With rev-vdW-DF2, we obtain for CH$_{3}$CHCHCH$_{2}$ on Rh(111) a shortest C–Rh bond length between adsorbate and surface of 2.10 Å and a maximum C-C bond length within the adsorbate of 1.51 Å.